First-principles data

compound  symmetry  theory  remark  volume [Å³ per atom]
TaVMoO8  Cm  DFT-PBEsol  -  13.2
Pb2TiSiO6  P4/mmm  MACE-MPA-0 (machine-learned potential)  -  11.6
AgCo2Sn  F-43m  DFT-PBE  -  15.2
SSe5  C2  MACE-MPA-0+D3(BJ) (machine-learned potential)  doubtful: it relaxed to a cell whose proportions differ from the given one's by over 8%  28.3